Formula, Case, Functional, Result
SiH3–OSiH3 molecule in water, "unreacted, with the bond to be attacked shown as a dash", ωB97M-V/SMD//B3LYP-D4, Si-O Wiberg bond order (bond to the leaving group) 0.73; intrinsic atomic orbital charge on the central Si 1.05 e; intrinsic atomic orbital charge on the leaving O -1.02 e; HOMO energy -10.886 eV; LUMO energy (may be a diffuse state) 0.977 eV
"TS1 (Si(OH)3-OSiH3 + H3PO4, Si–O cleavage, SiO2 cluster model, aq.)", "3 further explicit waters, etchant at 1 mol/L, associative path; at this point: Si-O forms", ωB97M-V/SMD//B3LYP-D4, Si-O Wiberg bond order (bond to the leaving group) 0.66; intrinsic atomic orbital charge on the central Si 1.90 e; intrinsic atomic orbital charge on the leaving O -1.03 e; Si-O Wiberg bond order (forming bond) 0.24
TS3 for Si–O cleavage by H3PO4 in the SiO2 cluster model Si(OH)3-OSi(OH)3 in aqueous solution, "3 further explicit waters, etchant at 1 mol/L, associative path; at this point: Si-O breaks", ωB97M-V/SMD//B3LYP-D4, Si-O Wiberg bond order (bond to the leaving group) 0.24; intrinsic atomic orbital charge on the central Si 1.91 e; intrinsic atomic orbital charge on the leaving O -0.88 e
the first transition state in the aqueous cleavage of the Si-O bond of Si(CH3)3-OSi(OH)3 (a cluster model of a silylated oxide or low-k film) by OH⁻ with N(CH3)4⁺, "3 further explicit waters, etchant at 1 mol/L, its parts already together, associative path; at this point: Si-O forms", ωB97M-V/SMD//B3LYP-D4, Si-O Wiberg bond order (bond to the leaving group) 0.58; intrinsic atomic orbital charge on the central Si 1.53 e; intrinsic atomic orbital charge on the leaving O -1.02 e; Si-O Wiberg bond order (forming bond) 0.16
fourth intermediate in the aqueous cleavage of the Si-O bond of Si(NHSiH3)2(OH)-OSiH3 (a cluster model of silicon oxynitride) by HF with H3O⁺, "3 further explicit waters, etchant at 1 mol/L, its parts already together, associative path; at this point: adduct", ωB97M-V/SMD//B3LYP-D4, Si-O Wiberg bond order (bond to the leaving group) 0.42; intrinsic atomic orbital charge on the central Si 1.82 e; intrinsic atomic orbital charge on the leaving O -0.83 e; Si-F Wiberg bond order (new bond) 0.50
second transition state of Si-O bond rupture in the wet etching of SiO2 by aqueous OH⁻ (cluster model Si(OSiH3)(OH)2-OSiH3), "3 further explicit waters, etchant at 1 mol/L, associative path; at this point: Si-O breaks", ωB97M-V/SMD//B3LYP-D4, Si-O Wiberg bond order (bond to the leaving group) 0.22; intrinsic atomic orbital charge on the central Si 1.89 e; intrinsic atomic orbital charge on the leaving O -1.06 e
first transition state in the aqueous cleavage of the Si-O bond of SiF3-OSO2OH (a cluster model of SiO2 in sulfuric acid) by HF with H3O⁺, "3 further explicit waters, etchant at 1 mol/L, its parts already together, associative path; at this point: Si-F forms and H transfer", ωB97M-V/SMD//B3LYP-D4, Si-O Wiberg bond order (bond to the leaving group) 0.70; intrinsic atomic orbital charge on the central Si 2.10 e; intrinsic atomic orbital charge on the leaving O -0.95 e; Si-F Wiberg bond order (forming bond) 0.17
the fifth transition state in the aqueous cleavage of the Si-O bond of Si(OSiH3)2(OH)-OH (a cluster model of SiO2) by HF with H3O⁺, "3 further explicit waters, etchant at 1 mol/L, its parts already together, associative path; at this point: Si-O breaks", ωB97M-V/SMD//B3LYP-D4, Si-O Wiberg bond order (bond to the leaving group) 0.19; intrinsic atomic orbital charge on the central Si 1.97 e; intrinsic atomic orbital charge on the leaving O -0.74 e
first intermediate in the aqueous cleavage of the Si-O bond of Si(OH)F2-OSiH3 (a cluster model of SiO2) by HF with H3PO4, "3 further explicit waters, etchant at 1 mol/L, its parts already together, associative path; at this point: adduct", ωB97M-V/SMD//B3LYP-D4, Si-O Wiberg bond order (bond to the leaving group) 0.64; intrinsic atomic orbital charge on the central Si 2.01 e; intrinsic atomic orbital charge on the leaving O -0.99 e
the first transition state in the aqueous cleavage of the Si-O bond of Si(OSiH3)(OH)F-OSiH3 (a cluster model of SiO2) by water, "3 further explicit waters, in pure water, associative path; at this point: Si-O forms", ωB97M-V/SMD//B3LYP-D4, Si-O Wiberg bond order (bond to the leaving group) 0.71; intrinsic atomic orbital charge on the central Si 1.94 e; intrinsic atomic orbital charge on the leaving O -1.02 e; Si-O Wiberg bond order (forming bond) 0.23
intermediate in the aqueous cleavage of the Si-O bond of Si(OH)3-OCH3 (a cluster model of deposited SiO2) by F⁻, "3 further explicit waters, etchant at 1 mol/L, associative path; at this point: adduct", ωB97M-V/SMD//B3LYP-D4, Si-O Wiberg bond order (bond to the leaving group) 0.55; intrinsic atomic orbital charge on the central Si 1.90 e; intrinsic atomic orbital charge on the leaving O -0.75 e; Si-F Wiberg bond order (new bond) 0.46
the second intermediate in the aqueous cleavage of the Si-O bond of Si(OH)3-OCH3 (a cluster model of deposited SiO2) by water, "3 further explicit waters, in pure water, associative path; at this point: adduct", ωB97M-V/SMD//B3LYP-D4, Si-O Wiberg bond order (bond to the leaving group) 0.30; intrinsic atomic orbital charge on the central Si 1.89 e; intrinsic atomic orbital charge on the leaving O -0.57 e
first transition state in the aqueous cleavage of the Si-O bond of Si(OH)3-OAl(OH)2(H2O) (a cluster model of a silicate of Al) by F⁻, "3 further explicit waters, etchant at 1 mol/L, associative path; at this point: Si-F forms", ωB97M-V/SMD//B3LYP-D4, Si-O Wiberg bond order (bond to the leaving group) 0.58; intrinsic atomic orbital charge on the central Si 1.92 e; intrinsic atomic orbital charge on the leaving O -0.89 e; Si-F Wiberg bond order (forming bond) 0.22
intermediate in the aqueous cleavage of the Si-O bond of Si(OH)3-OB(OH)2 (a cluster model of borosilicate glass) by H3PO4, "3 further explicit waters, etchant at 1 mol/L, associative path; at this point: adduct", ωB97M-V/SMD//B3LYP-D4, Si-O Wiberg bond order (bond to the leaving group) 0.57; intrinsic atomic orbital charge on the central Si 1.89 e; intrinsic atomic orbital charge on the leaving O -0.88 e
intermediate state in Si-O bond cleavage by OH⁻(aq) in SiO2 represented by the cluster Si(OH)3-OSi(OH)F2, "3 further explicit waters, etchant at 1 mol/L, associative path; at this point: adduct", ωB97M-V/SMD//B3LYP-D4, Si-O Wiberg bond order (bond to the leaving group) 0.50; intrinsic atomic orbital charge on the central Si 1.87 e; intrinsic atomic orbital charge on the leaving O -1.04 e
"second transition state in the aqueous cleavage of the Si-O bond of SiH-O at a corner of the cage Si4O6, whose other corners bear H (a cluster model of hydrogen silsesquioxane) by water (helped by H3PO4)", "3 further explicit waters, etchant at 1 mol/L, associative path; at this point: Si-O forms", ωB97M-V/SMD//B3LYP-D4, Si-O Wiberg bond order (bond to the leaving group) 0.61; intrinsic atomic orbital charge on the central Si 1.58 e; intrinsic atomic orbital charge on the leaving O -1.00 e; Si-O Wiberg bond order (forming bond) 0.07
the first intermediate in the aqueous cleavage of the Si-O bond of Si(OSiH3)2(OH)-OSiH3 (a cluster model of SiO2) by HF2⁻, "3 further explicit waters, etchant at 1 mol/L, associative path; at this point: adduct", ωB97M-V/SMD//B3LYP-D4, Si-O Wiberg bond order (bond to the leaving group) 0.54; intrinsic atomic orbital charge on the central Si 1.89 e; intrinsic atomic orbital charge on the leaving O -1.00 e; Si-F Wiberg bond order (new bond) 0.45
the transition state in the aqueous cleavage of the Si-O bond of Si(CH3)3-OSiH3 (a cluster model of a low-k organosilicate) by water (helped by H3PO4), "3 further explicit waters, etchant at 1 mol/L, direct path with no adduct; at this point: Si-O forms, Si-O breaks and 2 H transfers", ωB97M-V/SMD//B3LYP-D4, Si-O Wiberg bond order (bond to the leaving group) 0.22; intrinsic atomic orbital charge on the central Si 1.51 e; intrinsic atomic orbital charge on the leaving O -0.88 e; Si-O Wiberg bond order (forming bond) 0.42
third transition state in the aqueous cleavage of the Si-O bond of SiF3-OGe(OH)3 (a cluster model of SiGe's oxide) by acid hydrolysis with H3O⁺, "3 further explicit waters, etchant at 1 mol/L, associative path; at this point: H transfer", ωB97M-V/SMD//B3LYP-D4, Si-O Wiberg bond order (bond to the leaving group) 0.46; intrinsic atomic orbital charge on the central Si 2.04 e; intrinsic atomic orbital charge on the leaving O -0.86 e
third transition state in the aqueous cleavage of the Si-O bond of Si(OSiH3)F2-OSiH3 (a cluster model of SiO2) by water (helped by H2SO4), "3 further explicit waters, etchant at 1 mol/L, its parts already together, associative path; at this point: Si-O breaks", ωB97M-V/SMD//B3LYP-D4, Si-O Wiberg bond order (bond to the leaving group) 0.20; intrinsic atomic orbital charge on the central Si 2.01 e; intrinsic atomic orbital charge on the leaving O -0.86 e
the third intermediate in the aqueous cleavage of the Si-O bond of SiF3-OSi(OH)2F (a cluster model of SiO2) by water, "3 further explicit waters, in pure water, associative path; at this point: adduct", ωB97M-V/SMD//B3LYP-D4, Si-O Wiberg bond order (bond to the leaving group) 0.36; intrinsic atomic orbital charge on the central Si 2.04 e; intrinsic atomic orbital charge on the leaving O -0.88 e
first intermediate in the aqueous cleavage of the Si-O bond of SiF3-OSi(CH3)3 (a cluster model of a silylated oxide or low-k film) by acid hydrolysis with H3O⁺, "3 further explicit waters, etchant at 1 mol/L, associative path; at this point: adduct", ωB97M-V/SMD//B3LYP-D4, Si-O Wiberg bond order (bond to the leaving group) 0.72; intrinsic atomic orbital charge on the central Si 2.04 e; intrinsic atomic orbital charge on the leaving O -1.00 e
second transition state of Si-O bond rupture in the wet etching of SiO2 by aqueous OH⁻ (cluster model SiF3-OSi(OH)F2), "3 further explicit waters, etchant at 1 mol/L, associative path; at this point: 3 H transfers", ωB97M-V/SMD//B3LYP-D4, Si-O Wiberg bond order (bond to the leaving group) 0.67; intrinsic atomic orbital charge on the central Si 2.02 e; intrinsic atomic orbital charge on the leaving O -1.04 e
second intermediate (Int2) for HF2⁻ attack on Si(OH)F2-OSiH3 (a cluster representing SiO2) leading to Si–O bond rupture in water, "6 further explicit waters, etchant at 1 mol/L, associative path; at this point: adduct", ωB97M-V/SMD//B3LYP-D4, Si-O Wiberg bond order (bond to the leaving group) 0.49; intrinsic atomic orbital charge on the central Si 1.94 e; intrinsic atomic orbital charge on the leaving O -0.98 e
second transition state in the aqueous cleavage of the Si-O bond of Si(OSiH3)2(CH3)-OSiH3 (a cluster model of a low-k organosilicate) by NH2O⁻, "3 further explicit waters, etchant at 1 mol/L, associative path; at this point: Si-O breaks", ωB97M-V/SMD//B3LYP-D4, Si-O Wiberg bond order (bond to the leaving group) 0.18; intrinsic atomic orbital charge on the central Si 1.77 e; intrinsic atomic orbital charge on the leaving O -1.03 e
third transition state in the aqueous cleavage of the Si-O bond of Si(CH2Cl)(OH)2-OSiH3 (a cluster model of a low-k film or a silane's monolayer) by water, "3 further explicit waters, in pure water, associative path; at this point: Si-O breaks", ωB97M-V/SMD//B3LYP-D4, Si-O Wiberg bond order (bond to the leaving group) 0.20; intrinsic atomic orbital charge on the central Si 1.80 e; intrinsic atomic orbital charge on the leaving O -0.86 e
third intermediate in the aqueous cleavage of the Si-O bond of Si(OSiH3)2(OCH3)-OSiH3 (a cluster model of SiO2) by water (helped by H3PO4), "3 further explicit waters, etchant at 1 mol/L, associative path; at this point: adduct", ωB97M-V/SMD//B3LYP-D4, Si-O Wiberg bond order (bond to the leaving group) 0.58; intrinsic atomic orbital charge on the central Si 1.86 e; intrinsic atomic orbital charge on the leaving O -1.00 e
third intermediate in the aqueous cleavage of the Si-O bond of SiF3-OSiH3 (a cluster model of SiO2) by HO2⁻ (keeping its O-O bond), "3 further explicit waters, etchant at 1 mol/L, associative path; at this point: adduct", ωB97M-V/SMD//B3LYP-D4, Si-O Wiberg bond order (bond to the leaving group) 0.59; intrinsic atomic orbital charge on the central Si 1.95 e; intrinsic atomic orbital charge on the leaving O -1.00 e
third transition state in the aqueous cleavage of the Si-O bond of Si(OH)F2-OH by HF2⁻, "3 further explicit waters, etchant at 1 mol/L, associative path; at this point: Si-O breaks and H transfer", ωB97M-V/SMD//B3LYP-D4, Si-O Wiberg bond order (bond to the leaving group) 0.14; intrinsic atomic orbital charge on the central Si 1.98 e; intrinsic atomic orbital charge on the leaving O -0.77 e
the intermediate in the aqueous cleavage of the Si-O bond of Si(NHSiH3)2(OH)-OSiH3 (a cluster model of silicon oxynitride) by F⁻, "3 further explicit waters, etchant at 1 mol/L, associative path; at this point: adduct", ωB97M-V/SMD//B3LYP-D4, Si-O Wiberg bond order (bond to the leaving group) 0.51; intrinsic atomic orbital charge on the central Si 1.81 e; intrinsic atomic orbital charge on the leaving O -1.02 e; Si-F Wiberg bond order (new bond) 0.43
first transition state in the aqueous cleavage of the Si-O bond of Si(OH)3-OAs(OH)2 (a cluster model of arsenic-doped oxide) by water, "3 further explicit waters, in pure water, associative path; at this point: Si-O forms", ωB97M-V/SMD//B3LYP-D4, Si-O Wiberg bond order (bond to the leaving group) 0.67; intrinsic atomic orbital charge on the central Si 1.88 e; intrinsic atomic orbital charge on the leaving O -0.96 e; Si-O Wiberg bond order (forming bond) 0.17
fourth intermediate in the aqueous cleavage of the Si-O bond of Si(OH)F2-OSiH3 (a cluster model of SiO2) by two HF, "3 further explicit waters, etchant at 1 mol/L, its parts already together, associative path; at this point: adduct", ωB97M-V/SMD//B3LYP-D4, Si-O Wiberg bond order (bond to the leaving group) 0.51; intrinsic atomic orbital charge on the central Si 1.98 e; intrinsic atomic orbital charge on the leaving O -0.97 e